Computed values

We ran r2SCAN on La3BiO6 (P21/c) (temperature: 300) and found that its lattice thermal conductivity in its best direction at 300 K by the Boltzmann equation in r2SCAN is 1.71 W/(m K), its mean lattice thermal conductivity with one isotope of each element at 300 K by the Boltzmann equation in r2SCAN is 1.64 W/(m K), its share of the heat-carrying phonons' scattering that is by four-phonon collisions at 300 K by the Boltzmann equation in r2SCAN is 11.3 %, its free path beyond which half of the heat is carried at 300 K by the Boltzmann equation in r2SCAN is 24.8 nm, its lattice thermal conductivity along a at 300 K by the Boltzmann equation in r2SCAN is 1.69 W/(m K) and its lattice thermal conductivity along b at 300 K by the Boltzmann equation in r2SCAN is 1.71 W/(m K). When Ca2 Ga1 Ge1 N1 (No. 11) is calculated with r2SCAN+rVV10, the lattice thermal conductivity in its best direction at 300 K by the Boltzmann equation in r2SCAN is 4.94 W/(m K).